Simulation summary

ordered La2Se2.5S0.5 (Pm, No. 6) by PET-MAD-S 1.6 (machine-learned potential) → isotropic shear modulus μ (Hill approximation) 20.99 GPa, aggregate Young's modulus Y (VRH) 55.56 GPa, ν_VRH 0.324, polycrystalline P-wave velocity 3.850 km s⁻¹, transverse acoustic velocity vT in polycrystalline form 1.965 km s⁻¹, Debye temperature derived from elastic moduli 210.9 K
LaScNb2O8 (I-4, No. 82) by GW (G0W0 from r2SCAN) → theoretical min. direct gap 5.431 eV
ordered SrRu2Si1.5Ge0.5 (Amm2, No. 38), under an applied pressure of 10 GPa by DFT-r2SCAN → lowest zone-center optical phonon frequency (negative if imaginary) 131.5 1/cm
zinc gallate spinel, under an applied pressure of 1.5 GPa by PET-MAD-S 1.6 (machine-learned potential) → cell volume per atom 10.2 Å3/atom